Simulation summary

[DFT (PBEsol)] Mn3Co4Si [I4/mmm], Zn substituting for Mn (site 1 of 2), 1 in 12: density of states within about 0.4 eV of the Fermi energy = 0.636 states/eV per atom, spin polarization around the Fermi energy = 72.04 %, net spin magnetization integrated over the cell = 47.13 μB, largest on-site spin moment = 2.817 μB
[HISS] CrPt6Sb [P4/mmm], neutral Cr-on-Sb antisite, 32-atom cell: density of states within about 0.4 eV of the Fermi energy = 0.318 states/eV per atom, spin polarization around the Fermi energy = -4.71 %, net spin magnetization integrated over the cell = 24.02 μB, largest on-site spin moment = 3.449 μB
[HSE06 hybrid DFT] ordered Cd0.4Zn0.6S [Cm, no. 8]: theoretical largest eigenvalue gap in the neighborhood of the Fermi level = 2.639 eV, theoretical electronic gap between occupied and empty levels = 2.639 eV
[r2SCAN meta-GGA] KRbCoF6 [F-43m, no. 216]: largest on-site spin moment = 3.467 μB, mixing energy relative to Rb2CoF6 and K2CoF6 in the Fm-3m structure = 3.937 meV per atom